Calculated properties

- CdHg3ZnS5 (space group Cm), neutral H interstitial, 30-atom cell, from the pure elements: hybrid DFT (HSE06) (remark: doubtful: it includes the strain energy of another functional's geometry) formation energy E$_f$ 1.39 eV
- BaMg2As2 (space group I4/mmm), neutral As vacancy, 45-atom cell, from the pure elements: PET-OMat-S (machine-learned potential) formation energy E$_f$ 2.61 eV
- Zr7TiN8 (space group P4/mmm), neutral Zr vacancy (site 1 of 3), 32-atom cell, from the pure elements: PET-MAD-S 1.6 (machine-learned potential) formation energy E$_f$ 3.09 eV
- Ga$_3$Al$_5$N$_7$P (space group P3m1, no. 156), neutral $\mathrm{Al_{Ga}}$ center (site 1 of 3), 48-atom cell, from the pure elements: SCAN+rVV10 (remark: doubtful: it includes the strain energy of another functional's geometry) formation energy E$_f$ -2.08 eV
- V$_4$PdS$_8$ (space group I-4m2, no. 119), neutral $\mathrm{v_{S}}$ center (3-fold site), 26-atom cell, from the pure elements: DFT (r2SCAN) (remark: doubtful: the cell, or its vacuum, may be too small for this result) formation energy E$_f$ 1.30 eV
- Zr5Ti5Ge6 (space group Amm2), neutral Zr vacancy (next to 5 Ge, 5 Ti and 5 Zr), 32-atom cell, from the pure elements: DFT (PBEsol) formation energy E$_f$ 3.59 eV
- Fe$_2$Ni$_7$ (space group P-31m, no. 162), neutral $\mathrm{Ni_{Fe}}$ center, 27-atom cell, Ni-rich: DFT (PBEsol) formation energy E$_f$ -0.23 eV
- USeTe (space group Pnma, no. 62), neutral $\mathrm{V_{U}}$ center, 24-atom cell, from the pure elements: BEEF-vdW (remark: doubtful: it includes the strain energy of another functional's geometry) formation energy E$_f$ 3.44 eV
- HfZr2NbZn8 (space group Cm), neutral Zr vacancy (next to 1 Hf, 12 Zn and 3 Zr), 36-atom cell, from the pure elements: MACE-MPA-0 (machine-learned potential) formation energy E$_f$ 2.09 eV
- FeZrAs$_2$ (space group P4/nmm, no. 129), neutral $\mathrm{Zr_{Fe}}$ center, 32-atom cell, from the pure elements: vdW-DF-cx (remark: doubtful: it includes the strain energy of another functional's geometry) formation energy E$_f$ 1.06 eV
- MoPtNi$_2$ (space group I4/mmm, no. 139), neutral $\mathrm{V_{Mo}}$ center, 32-atom cell, from the pure elements: DFT (PBEsol) formation energy E$_f$ 1.28 eV
- PdAl$_5$ (space group I4/mcm, no. 140), neutral $\mathrm{N_{i}}$ center, 48-atom cell, Al-rich: hybrid DFT (HSE06) (remark: doubtful: it includes the strain energy of another functional's geometry) formation energy E$_f$ -1.42 eV
- HgZn5S6 (space group P3m1), neutral S interstitial, 48-atom cell, from the pure elements: vdW-DF-C09 (remark: doubtful: it includes the strain energy of another functional's geometry) formation energy E$_f$ 1.37 eV
- W$_7$Mo (space group Im-3m, no. 229), neutral $\mathrm{W_{Mo}}$ center, 32-atom cell, Mo-rich: DFT (PBEsol) formation energy E$_f$ 0.02 eV
- Sc$_5$As$_4$Se (space group I4/m, no. 87), neutral $\mathrm{Sc_{i}}$ center, 30-atom cell, from the pure elements: hybrid DFT (HSE06) (remark: doubtful: it includes the strain energy of another functional's geometry) formation energy E$_f$ 4.96 eV
- SrGeSe$_3$ (space group C2/m, no. 12), neutral $\mathrm{Ge_{Sr}}$ center, 30-atom cell, from the pure elements: DFT (r2SCAN) formation energy E$_f$ 4.68 eV
- Cs2NiP2S6 (space group P21/c), neutral P-on-Ni antisite, 44-atom cell, from the pure elements: hybrid DFT (HSE06) formation energy E$_f$ 3.12 eV
- Sr$_2$MoAlO$_6$ (space group Fm-3m, no. 225), neutral $\mathrm{V_{O}}$ center, 40-atom cell, from the pure elements: DFT (r2SCAN) formation energy E$_f$ 5.53 eV
- Y$_6$Si$_2$SbTe$_3$ (space group P-1, no. 2), neutral $\mathrm{Sb_{Si}}$ center, 36-atom cell, from the pure elements: PET-OMAD-S (machine-learned potential) formation energy E$_f$ -0.79 eV
- RuRhPt$_6$ (space group P4/mmm, no. 123), neutral $\mathrm{Ru_{Rh}}$ center, 32-atom cell, from the pure elements: DFT (r2SCAN) formation energy E$_f$ 0.40 eV
- Ni2AuGa (space group P4/mmm), neutral Au-on-Ni antisite, 32-atom cell, from the pure elements: MS1 (remark: doubtful: it includes the strain energy of another functional's geometry) formation energy E$_f$ 0.27 eV
- PtBi2Se (space group R-3m), neutral Se vacancy, 28-atom cell, from the pure elements: hybrid DFT (HSE06) (remark: doubtful: it includes the strain energy of another functional's geometry) formation energy E$_f$ 0.64 eV
- La$_3$Rh$_9$B$_2$Ge (space group P-3m1, no. 164), neutral $\mathrm{V_{Rh}}$ center (14-fold site), 30-atom cell, from the pure elements: DFT (r2SCAN) formation energy E$_f$ 0.96 eV
- TiMnPd$_{14}$ (space group P4/mmm, no. 123), neutral $\mathrm{C_{i}}$ center, 32-atom cell, from the pure elements: DFT (PBEsol) formation energy E$_f$ 0.67 eV
- SrCuBiS3 (space group Cmcm), neutral S vacancy (6-fold site), 36-atom cell, from the pure elements: DFT (r2SCAN) formation energy E$_f$ 2.76 eV
- ScHf$_3$Pt$_{12}$ (space group P4/mmm, no. 123), neutral $\mathrm{Hf_{Pt}}$ center (site 1 of 5), 32-atom cell, from the pure elements: MS1 (remark: doubtful: it includes the strain energy of another functional's geometry) formation energy E$_f$ 1.04 eV
- Y$_3$Sc$_3$In$_2$N$_8$ (space group P2/m, no. 10), neutral $\mathrm{V_{In}}$ center (site 2 of 2), 32-atom cell, from the pure elements: MS0 (remark: doubtful: it includes the strain energy of another functional's geometry) formation energy E$_f$ 5.26 eV
- Ga$_3$N$_2$P (space group R3, no. 146), neutral $\mathrm{V_{N}}$ center (site 2 of 2), 24-atom cell, from the pure elements: DFT-LDA (remark: doubtful: it includes the strain energy of another functional's geometry) formation energy E$_f$ 2.21 eV
- In$_3$GaSeS$_3$ (space group Pm, no. 6), neutral $\mathrm{V_{S}}$ center (next to 3 In), 32-atom cell, from the pure elements: DFT-LDA (remark: doubtful: it includes the strain energy of another functional's geometry) formation energy E$_f$ 2.46 eV
- AgVF6 (space group C2/m), neutral Ag vacancy, 32-atom cell, from the pure elements: mBEEF (remark: doubtful: it includes the strain energy of another functional's geometry) formation energy E$_f$ 2.40 eV
- Sr2RhPt3Si4 (space group P-4m2), neutral Pt vacancy (4-fold site), 30-atom cell, from the pure elements: PET-OMat-S (machine-learned potential) formation energy E$_f$ 2.57 eV
- La$_2$Pt$_3$AgSi$_4$ (space group P-4m2, no. 115), neutral $\mathrm{V_{Si}}$ center (site 1 of 3), 40-atom cell, from the pure elements: hybrid DFT (HSE06) (remark: doubtful: it includes the strain energy of another functional's geometry) formation energy E$_f$ 2.06 eV